DFT results

amorphous ternary oxide containing gallium and zinc in a mole ratio of 5 to 1, O atom (bonded to 3 Ga; to 2 Ga and 1 Zn without the defect; 2.59 Å from the defect) at interstitial H (charge -1; as H on metal; nearest metals Ga at 1.6 Å, Zn at 2.0 Å, Ga at 3.1 Å, Zn at 3.1 Å and Zn at 3.2 Å) / HSE06 on r2SCAN geometries (remark: such values missed their lab check; a learned potential made the glass; usually not the lowest form at this charge; includes a lasting rearrangement of the glass) / ¹⁷O NMR quadrupolar coupling parameter C_Q: 3.99 MHz
a-In–Ga–Zn–O with cation ratio In:Ga:Zn = 3:1:1, O atom (bonded to 3 In and 1 Ga at 1.98 to 2.47 Å), defect-free, quenched sample 7 / DFT (r2SCAN) (remark: such values missed their lab check; a learned potential made the glass; the sign means little, as η is near 1) / ¹⁷O NMR quadrupolar coupling parameter C_Q: 2.07 MHz / EFG tensor asymmetry: 0.98
amorphous ternary oxide containing indium and gallium in a mole ratio of 1 to 1, O atom (bonded to 1 In and 2 Ga; 2.62 Å from the defect) at interstitial H (charge +1; as a hydroxyl; nearest metals Ga at 2.4 Å, Ga at 2.5 Å, In at 2.6 Å, In at 2.6 Å and In at 2.7 Å) / LAK on r2SCAN geometries (remark: such values missed their lab check; a learned potential made the glass) / ¹⁷O NMR quadrupolar coupling parameter C_Q: 5.82 MHz
a-In–Ga–Zn–O with cation ratio In:Ga:Zn = 2:3:1, O atom (bonded to 2 Ga and 1 Zn; 2.88 Å from the defect) at an O vacancy holding two H (charge 0; as two H on metals; the missing O was bonded to 1 In and 2 Ga; nearest metals In at 1.9 Å, Ga at 2.0 Å, Ga at 2.5 Å, Ga at 3.2 Å and Ga at 3.6 Å) / LAK on r2SCAN geometries (remark: such values missed their lab check; a learned potential made the glass; includes a lasting rearrangement of the glass) / ¹⁷O NMR quadrupolar coupling parameter C_Q: 4.78 MHz
a-In–Ga–Zn–O with cation ratio In:Ga:Zn = 1:4:1, O atom (bonded to 2 Ga and 1 Zn at 1.82 to 2.22 Å), defect-free, quenched sample 5 / DFT (r2SCAN) (remark: such values missed their lab check; a learned potential made the glass; the sign means little, as η is near 1) / ¹⁷O NMR quadrupolar coupling parameter C_Q: 5.71 MHz / EFG tensor asymmetry: 0.90
amorphous ternary oxide containing indium and zinc in a mole ratio of 5 to 1, O atom (bonded to 4 In; 2.98 Å from the defect) at an O vacancy holding one H (charge +1; as H on metal; the missing O was bonded to 3 In; nearest metals In at 2.1 Å, In at 2.3 Å, In at 2.4 Å, Zn at 3.1 Å and In at 3.8 Å) / HSE06 on r2SCAN geometries (remark: such values missed their lab check; a learned potential made the glass) / ¹⁷O NMR quadrupolar coupling parameter C_Q: -2.65 MHz
a-In–Ga–Zn–O with cation ratio In:Ga:Zn = 10:1:1, O atom (bonded to 4 In at 2.11 to 2.24 Å), defect-free, quenched sample 7 / HSE06 on r2SCAN geometries (remark: such values missed their lab check; a learned potential made the glass) / ¹⁷O NMR quadrupolar coupling parameter C_Q: -2.58 MHz
a-In–Ga–Zn–O with cation ratio In:Ga:Zn = 1:3:2, O atom (bonded to 2 In and 2 Zn; 2.55 Å from the defect) at interstitial H (charge -1; as a hydroxyl; nearest metals Ga at 2.4 Å, Zn at 2.5 Å, In at 2.6 Å, Zn at 2.8 Å and Zn at 2.8 Å) / DFT (r2SCAN) (remark: such values missed their lab check; a learned potential made the glass; metals trap two of the electrons, and in HSE06 such forms are almost never as stable as charge +1) / ¹⁷O NMR quadrupolar coupling parameter C_Q: -1.55 MHz / EFG tensor asymmetry: 0.82
amorphous In-Ga-Zn oxide (In:Ga:Zn = 1:1:4), O atom (bonded to 1 Ga and 3 Zn at 1.87 to 2.07 Å), defect-free, quenched sample 6 / DFT (r2SCAN) (remark: such values missed their lab check; a learned potential made the glass) / ¹⁷O NMR quadrupolar coupling parameter C_Q: -2.65 MHz / EFG tensor asymmetry: 0.48
amorphous ternary oxide containing indium and zinc in a mole ratio of 1 to 3, O atom (bonded to 4 Zn; 2.51 Å from the defect) at an O vacancy with one H 2.2 Å away (charge -1; as H on metal; the missing O was bonded to 1 In and 3 Zn; the metals nearest to the vacant site are Zn at 1.6 Å, In at 1.9 Å, Zn at 2.1 Å, Zn at 2.2 Å and Zn at 3.2 Å) / LAK on r2SCAN geometries (remark: such values missed their lab check; a learned potential made the glass; the structure isn't a minimum in HSE06; it may ionize in a larger cell; metals trap two of the electrons, and in HSE06 such forms are almost never as stable as charge +1) / ¹⁷O NMR quadrupolar coupling parameter C_Q: 2.68 MHz
amorphous Ga-Zn oxide (Ga:Zn = 2:1), O atom (bonded to 2 Ga and 1 Zn; 3.05 Å from the defect) at an O vacancy (charge +2; the missing O was bonded to 2 Ga and 1 Zn; nearest metals Zn at 2.6 Å, Zn at 3.0 Å, Ga at 3.1 Å, Ga at 3.2 Å and Ga at 3.6 Å) / HSE06 on r2SCAN geometries (remark: such values missed their lab check; a learned potential made the glass) / ¹⁷O NMR quadrupolar coupling parameter C_Q: 4.95 MHz
amorphous ternary oxide containing indium and gallium in a mole ratio of 1 to 2, O atom (bonded to 1 In and 2 Ga; 3.63 Å from the defect) at an O vacancy holding two H (charge +2; as one H on metal and a hydroxyl; the missing O was bonded to 3 Ga; nearest metals Ga at 2.0 Å, Ga at 2.1 Å, Ga at 2.3 Å, Ga at 2.8 Å and Ga at 3.1 Å) / HSE06 on r2SCAN geometries (remark: such values missed their lab check; a learned potential made the glass) / ¹⁷O NMR quadrupolar coupling parameter C_Q: 5.06 MHz
In2O3 (amorphous), O atom (bonded to 4 In; 3.15 Å from the defect) at an O vacancy (charge +2; the missing O was bonded to 4 In; nearest metals In at 2.1 Å, In at 2.3 Å, In at 2.6 Å, In at 2.7 Å and In at 3.3 Å) / LAK on r2SCAN geometries (remark: such values missed their lab check; a learned potential made the glass) / ¹⁷O NMR quadrupolar coupling parameter C_Q: 2.03 MHz
amorphous ternary oxide containing gallium and zinc in a mole ratio of 1 to 1, O atom (bonded to 2 Ga and 1 Zn; 2.79 Å from the defect) at an O vacancy with one H 4.0 Å away (charge -1; as H on metal; the missing O was bonded to 2 Ga and 2 Zn; the metals nearest to the vacant site are Ga at 1.3 Å, Zn at 1.8 Å, Zn at 2.1 Å, Zn at 3.2 Å and Zn at 3.4 Å) / HSE06 on r2SCAN geometries (remark: such values missed their lab check; a learned potential made the glass; metals trap two of the electrons; the sign means little, as η is near 1) / ¹⁷O NMR quadrupolar coupling parameter C_Q: 4.87 MHz
amorphous In-Zn oxide (In:Zn = 1:2), O atom (bonded to 1 In and 3 Zn; 3.85 Å from the defect) at an O vacancy holding one H (charge -1; as H on metal; the missing O was bonded to 2 In and 2 Zn; nearest metals In at 1.9 Å, Zn at 2.1 Å, Zn at 2.1 Å, In at 2.2 Å and Zn at 3.5 Å) / HSE06 on r2SCAN geometries (remark: such values missed their lab check; a learned potential made the glass; it may ionize in a larger cell; metals trap two of the electrons, and in HSE06 such forms are almost never as stable as charge +1) / ¹⁷O NMR quadrupolar coupling parameter C_Q: -0.94 MHz
amorphous ternary oxide containing indium and gallium in a mole ratio of 1 to 5, O atom (bonded to 2 In and 2 Ga at 1.93 to 2.21 Å), defect-free, quenched sample 5 / DFT (r2SCAN) (remark: such values missed their lab check; a learned potential made the glass; the sign means little, as η is near 1) / ¹⁷O NMR quadrupolar coupling parameter C_Q: 1.62 MHz / EFG tensor asymmetry: 0.97